We ran r²SCAN on β-iron tetraphosphide and found that its electron polaron mass is 0.97 m₀.
We ran r²SCAN on monoclinic GePN3 (P21, no. 4) and found that its electron polaron mass is 0.66 m₀ and its polaron-renormalised hole mass is 5.2 m₀.